DFT results

revTPSS gives PtCoBa$_{2}$N (P4/mmm) (remark: not the ground state; doubtful) an electronic DOS in a window of about ±0.2 eV centered on the Fermi energy of 0.452 states/eV per atom. MVS predicts that Nb2Sn3S2Se8 (P3m1) has an electronic DOS in a window of about ±0.4 eV centered on the Fermi energy of 0.290 states/eV per atom. DFT-r2SCAN predicts that Bi$_{4}$Sc$_{5}$S (I4/mmm) has an atomic volume of 25 Å³/atom. DFT-PBEsol predicts that InNi$_{8}$Ca$_{3}$ (R3m) (at 20 gigapascals) has an electronic DOS in a window of about ±0.4 eV centered on the Fermi energy of 0.703 states/eV per atom. TM predicts that bismuth nickelate (R$\bar{3}$c) has an electronic DOS in a window of about ±0.2 eV centered on the Fermi energy of 0.397 states/eV per atom. DFT-r2SCAN gives In$_{2}$CrSe$_{2}$S$_{2}$ (Imma) (FM) an electronic DOS in a window of about ±0.4 eV centered on the Fermi energy of 0.289 states/eV per atom, a spin polarization P close to the Fermi level of 36.55 % and a largest local magnetic moment (spin contribution) of 3.380 Bohr magnetons. TPSS gives Pt2SeS (P4/mmm) an electronic DOS in a window of about ±0.2 eV centered on the Fermi energy of 0.505 states/eV per atom and an average band velocity magnitude at E$_{F}$ of 10.53 10⁵ m/s. HISS predicts that Ti6CO2 (P-31m) has an electronic DOS in a window of about ±0.2 eV centered on the Fermi energy of 0.505 states/eV per atom. DFT-PBEsol gives SrC2 (P-1) (started as P-1 (form 2)) a static dielectric constant κ of 9. DFT-r2SCAN predicts that L21 Fe$_{2}$MnSi (-1.5% (001) biaxial strain) has a magnetic moment per atom of 0.8 Bohr magnetons per atom. When unstrained Fe2MnSi (L2_1, Fm-3m) is measured, the saturation moment per atom is 0.6 μB (5 K, bulk, prepared at 900 C). MACE-MPA-0 (machine-learned potential) gives RhNiF$_{6}$ (P$\bar{3}$1c) an atomic volume of 12 Å³/atom. TPSS gives CuYSi (P4/nmm) (at 1.5 gigapascals) an electronic DOS in a window of about ±0.2 eV centered on the Fermi energy of 0.372 states/eV per atom. MN12-SX predicts that cubic tungsten(VI) oxide (at 20 gigapascals) (remark: doubtful) has a reciprocal of the direction-averaged inverse hole effective mass of 1.500 m_0. r²SCAN-L predicts that CuPt$_{5}$P (P4/mmm) (+1.5% (001) biaxial strain, out-of-plane dimension fixed) has an electronic DOS in a window of about ±0.2 eV centered on the Fermi energy of 0.799 states/eV per atom. DFT-PBEsol predicts that CaTeSe$_{2}$ (P4mm) has a calculated density of 5.099 g/cc, a mean nearest-neighbour distance of 2.844 angstrom, a unit-cell edge length a of 5.226 angstrom, a c of 3.883 angstrom and an avg. NN distance at the Ca site (8 neighbors) of 3.256 angstrom. PET-OMat-S (machine-learned potential) gives Al$_{3}$NiPt$_{2}$ (R3m) a lowest optical phonon frequency at Γ (imaginary shown as negative) of 68.50 cm-1.